DFT results

Compound	Space group	Case	Theory	Remark	Result
Cu₂SrBaS₂F₂	P4mm	neutral copper monovacancy (V_Cu), calculated in a cell of 32 atoms	HSE06	doubtful	net spin magnetisation per cell 0.000 μ_B; maximum site-projected spin moment 0.000 μ_B
MnZrS3	P21/m	(100) surface, 13.9 Å film	HSE06	doubtful: this k-mesh is coarse for a metal	work function Φ 5.25 eV
Hf₂SSe₃	Pmn2₁	-	HSE06+D3	-	lattice parameter along the a axis 3.706 Å; lattice parameter b 6.417 Å; cell length c 12.73 Å; ρ_calc 6.866 g/cm³; ⟨dNN⟩ 2.596 Å; mean layer spacing 6.366 Å
Ba2CaBiO6	R-3	-	HSE06	-	near-Fermi-level density of states (DOS, window half-width ≈ 0.2 eV) 0.776 states/eV per atom
Ti₂Zr₂Si₃GeTe₄	Fmm2	-	HSE06	doubtful: it relaxed to a cell whose proportions differ from the given one's by over 8%	ΔHf -0.79 eV per atom
ZnNi₂IrSc₄	R-3m	neutral zinc-on-iridium antisite (Zn_Ir), 32-atom cell, μi = μi(pure element)	r2SCAN	-	defect formation energy 1.85 eV
(001) scheelite-type UGeO₄ surface	-	8.2 Å thick film	PBEsol+U	doubtful: it includes the strain energy of another functional's geometry	surface energy 0.50 J m-2
Ta3V7Ge6	P-62m	-	vdW-DF2	-	near-Fermi-level density of states (DOS, window half-width ≈ 0.4 eV) 0.722 states/eV per atom